Simulation summary

compound	space group	case	method	remark	result
RbMnO6I	P312	neutral H interstitial, 27-atom cell	B3LYP	-	calculated gap between filled and empty levels 1.965 eV; net spin moment of the cell 8 μB; largest spin moment on one atom 2.764 μB
Co₂NbMg	Fm3̄m	-	DFT-PBEsol	-	density of states within about 0.2 eV of the Fermi level 0.610 states/eV per atom; mean Fermi velocity 2.901 10⁵ m/s; spin polarisation near the Fermi level 63.16 %; shear modulus (Hill average) 76.65 GPa; Young's modulus (Hill average) 200.3 GPa; elastic constant C11 252.9 GPa
AgAuLaGe₂	I4̄m2	-	DFT-PBEsol	-	density of states within about 0.2 eV of the Fermi level 0.270 states/eV per atom
C15 Co₂Ta	Fd3̄m	Ti_Co, 6.25% Ti doping	PBEsol+DMFT	-	largest lasting moment of a d shell in the paramagnet 0.290 μB; largest instantaneous moment of a d shell 1.607 μB
ZnSiO₃ (zinc metasilicate)	Ibam	-	DFT-HSE06	doubtful: a label or description may not fit the structure that was computed	calculated widest gap near the Fermi level 5.376 eV; calculated gap between filled and empty levels 5.376 eV
Cu₂MgBa	R3̄m	(112̄0) surface, 9.0 Å thick layer	DFT-r2SCAN	-	work function 2.89 eV
NiCo₂AgF₈	Cmmm	-	DFT-r2SCAN	not the ground state	magnetic moment 0.75 μB/atom
Pt₃Mg₂Si	R3̄m	Cu_Mg, 1 out of 8	v2-sregTM	-	density of states within about 0.4 eV of the Fermi level 0.252 states/eV per atom
In₂Ir	I4/mcm	-	DFT (LDA)	doubtful: it includes the strain energy of another functional's geometry	formation energy -0.13 eV/atom
InNbTaC	P6̄m2	Ta_In⁰ (next to 6 In and 6 Ta), 32-atom host supercell	DFT-HSE06	-	density of states within about 0.4 eV of the Fermi level 0.311 states/eV per atom
Ca₄GeSe₅	I4	Fᵢ⁰, 30-atom supercell, referenced to the pure elements	DFT-r2SCAN	-	formation energy -2.59 eV
Sr2SnI6	R-3m	Bi substituting for Sn, 1 in 4	HSE06+D3(BJ)	doubtful	net spin moment of the cell 0.500 μB; largest spin moment on one atom 0.238 μB
Sn₂Nb₂ZrHf	I4mm	-	PBEsol+DMFT	-	largest lasting moment of a d shell in the paramagnet 0.095 μB; largest instantaneous moment of a d shell 1.725 μB
Ni₄Ir	I4/m	(1 1 0) surface, 11.9 Å thick layer	DFT-PBEsol	-	magnetic moment 0.29 μB/atom
Mo₂W₅Nb	C2/m	Va_W⁰ (next to 2 Nb and 6 W), 24-atom host supercell	DFT-HSE06	-	density of states within about 0.4 eV of the Fermi level 0.447 states/eV per atom
InRuMg₂	P6₃/mmc	-	DFT-PBEsol	without LO-TO splitting	highest zone-center phonon 311 cm-1